First-principles data

[r²SCAN ΔSCF] amorphous indium gallium oxide with an atomic In:Ga ratio of 3:1, nearest metal to an H on metal at an O vacancy holding one H (charge -1; with two electrons trapped on metals) (remark: not checked against measurements; a learned potential made the glass; most sites may ionize in a larger cell; some sites include a lasting rearrangement of the glass; most sites are probably less stable than at charge +1): scatter (1σ) of the core-level Ga 2p binding-energy shift (over 5 sites where that is Ga) = 0.15 eV
[LAK ΔSCF on r²SCAN geometries] low-density amorphous InGaZnO4 (5.24 g/cm³), nearest metal to an H on metal at interstitial H (charge -1) (remark: not checked against measurements; a learned potential made the glass; most sites probably have a lower form): scatter (1σ) of the core-level Ga 2p binding-energy shift (over 10 sites where that is Ga) = 0.26 eV
[LAK ΔSCF on r²SCAN geometries] In-Ga-Zn oxide (amorphous, 2:1:1 metal atomic ratio), nearest metal to an H on metal at interstitial H (charge -1) (remark: not checked against measurements; a learned potential made the glass; some sites include a lasting rearrangement of the glass; most sites probably have a lower form): scatter (1σ) of the core-level Ga 2p binding-energy shift (over 7 sites where that is Ga) = 0.21 eV, scatter (1σ) of the core-level In 3d binding-energy shift (over 10 sites where that is In) = 0.25 eV, scatter (1σ) of the core-level Zn 2p binding-energy shift (over 10 sites where that is Zn) = 0.23 eV
[LAK ΔSCF on r²SCAN geometries] In-Ga-Zn oxide (amorphous, 1:2:1 metal atomic ratio), nearest metal to an H on metal at an O vacancy holding one H (charge -1; with two electrons trapped on metals) (remark: not checked against measurements; a learned potential made the glass; some sites may ionize in a larger cell; some sites aren't minima in HSE06; some sites include a lasting rearrangement of the glass; most sites are probably less stable than at charge +1): scatter (1σ) of the core-level Ga 2p binding-energy shift (over 8 sites where that is Ga) = 0.17 eV
[LAK ΔSCF on r²SCAN geometries] In-Ga-Zn oxide (amorphous, 1:4:1 metal atomic ratio), nearest metal to an H on metal at an O vacancy holding one H (charge -1; with two electrons trapped on metals) (remark: not checked against measurements; a learned potential made the glass; some sites may ionize in a larger cell; some sites include a lasting rearrangement of the glass; most sites are probably less stable than at charge +1): scatter (1σ) of the core-level Ga 2p binding-energy shift (over 6 sites where that is Ga) = 0.32 eV